Calculated properties

compound  space group  case  functional  remark  result
Ni₂VTa₃  No. 42  -  HSE06  -  calculated energy band gap 0.00 eV
SnNbO₄  No. 65  -  r2SCAN  -  crystallographic density Dx 6.307 g/cm³; mean NN distance 2.034 Å; a-axis lattice constant 6.778 Å; b-axis lattice constant 6.899 Å; c 3.103 Å; ⟨dNN⟩ (Sn site, 6-fold coordination) 2.074 Å
monoclinic hafnium dioxide  -  -2.25% biaxial strain in the (001) plane, other dimensions held  PET-OMAD-S (machine-learned potential)  -  energy relative to the unstrained structure 19.71 meV per atom; average of the two in-plane principal stresses (tension taken as positive) -12.94 GPa
MoWTaS₆  No. 8  -  r²SCAN+D3(BJ)  -  a-axis lattice constant 12.23 Å; b-axis lattice constant 3.231 Å; c 9.604 Å; crystallographic density Dx 6.607 g/cm³; mean NN distance 2.412 Å; lattice parameter β (conventional cell) 120.1 °
ZnHg₂Sb₂  No. 156  -  PBEsol  -  crystallographic density Dx 9.397 g/cm³; mean NN distance 2.870 Å; a-axis lattice constant 4.330 Å; c 7.727 Å; average distance from the Hg site to its first coordination shell 2.969 Å
CuS₂F  No. 20  -  PBEsol+DMFT  -  largest long-lived d-shell local moment in the paramagnetic state 0.000 μB; largest instantaneous d-shell moment m_inst 0.342 μB; quasiparticle mass enhancement 1.001
AuCuNi₂S₈  No. 12  -  PBEsol+DMFT  -  calculated energy band gap 0.00 eV
Pt₃Ta  No. 225  on the lattice of TaCu3  HISS  -  near-Fermi-level density of states (DOS, window half-width ≈ 0.2 eV) 0.534 states/eV per atom; average electron speed at the Fermi level 5.893 10⁵ m/s
C₂H₁₀N₂O₅  No. 18  +0.8% biaxial strain in the (100) plane  SevenNet-0+D3(BJ) (machine-learned potential)  -  energy relative to the unstrained structure 0.194 meV per atom; average of the two in-plane principal stresses (tension taken as positive) 0.469 GPa
LaCa₃Te₄  No. 65  -  r2SCAN  -  crystallographic density Dx 4.856 g/cm³; mean NN distance 3.186 Å; a-axis lattice constant 9.089 Å; b-axis lattice constant 12.83 Å; c 4.513 Å; ⟨dNN⟩ (Te site, 6-fold coordination) 3.204 Å
C₂₂H₃₂Se₄  No. 2  -  PBEsol+D3(BJ)  doubtful: it includes the strain energy of another functional's geometry  ΔEf -0.04 eV atom⁻¹
nickel(II) hexachlorostannate(IV)  No. 148  -  r2SCAN  -  net spin moment 0.25 μB/atom